At the DFT-r2SCAN level, ScTaB$_{4}$ (P6/mmm, No. 191) shows a ρλ along the worst axis of 29.7 ×10⁻¹⁶ Ω m².